NaBiSTe [R3m, no. 160] / SevenNet-0 (machine-learned potential) / formation energy per atom -0.64 eV/atom
Sc3Sb2Te [C2/c, no. 15] / optB88-vdW (remark: doubtful: it includes the strain energy of another functional's geometry) / formation energy per atom -1.10 eV/atom
BAl3P2As2 [Cmm2] / vdW-DF-cx / formation energy per atom -0.33 eV/atom
15R-ZnS / DFT-HSE06 / formation energy per atom -0.97 eV/atom; vs measured: ZnS (zinc blende, F-43m): formation enthalpy = -49.2 kcal/mol (298 K)
SrH2F4 [Fddd, no. 70] / DFT (LDA) (remark: doubtful: it includes the strain energy of another functional's geometry) / formation energy per atom -2.87 eV/atom
Ti2MoPd [P4/mmm] / DFT-PBEsol / formation energy per atom -0.44 eV/atom
ordered SnSe0.5Te0.5 [P4/mmm, no. 123] / DFT-r2SCAN / formation energy per atom -0.30 eV/atom
Sc6Ru3Ir2 [Immm, no. 71] / DFT-r2SCAN / formation energy per atom -0.73 eV/atom
Sc2Ti2Ir3 [R-3m, no. 166] / DFT-PBEsol / formation energy per atom -0.84 eV/atom
ordered SnCd0.5Zn0.5Se2 [I-42m, no. 121] / vdW-DF2 / formation energy per atom -0.45 eV/atom
TiRuFeGe [F-43m, no. 216] / RPA@r2SCAN / formation energy per atom -0.55 eV/atom
Mg4Ta2O9 [P321] / DFT (LDA) (remark: doubtful: it includes the strain energy of another functional's geometry) / formation energy per atom -3.10 eV/atom
BeHg3Se2Te2 [Pmm2, no. 25] / PET-MAD-S 1.6 (machine-learned potential) / formation energy per atom -0.29 eV/atom
ordered Cs0.5K2.5P [P3m1, no. 156] / SCAN+rVV10 / formation energy per atom -0.33 eV/atom
Ag8Ge [I4/mmm, no. 139] / DFT-PBEsol / formation energy per atom 0.03 eV/atom
NbMo3Se6Te2 [P3m1, no. 156] / r2SCAN+D3(BJ) / formation energy per atom -0.68 eV/atom
ordered Zn0.25Cd0.75Se0.25Te0.75 [Amm2, no. 38] / PET-MAD-S 1.6 (machine-learned potential) / formation energy per atom -0.63 eV/atom
Si3CO8 [C2, no. 5] / PBEsol+D3(BJ) (remark: doubtful: it includes the strain energy of another functional's geometry) / formation energy per atom -2.25 eV/atom
LuBiO3 [R3c, no. 161] / PBEsol+D3(BJ) / formation energy per atom -2.59 eV/atom
Hf3Ge4 [Cmcm, no. 63] / MACE-MPA-0 (machine-learned potential) / formation energy per atom -0.53 eV/atom
LiVOsSn [F-43m, no. 216] / DFT-PBEsol / formation energy per atom -0.18 eV/atom
Ti2V2Cu3 [P3m1] / DFT-HSE06 / formation energy per atom 0.12 eV/atom
WTiSn2S8 [C2/m, no. 12] / PET-OMAD-S (machine-learned potential) / formation energy per atom -0.65 eV/atom
HfTiN2 [Pmmn] / DFT-r2SCAN / formation energy per atom -1.97 eV/atom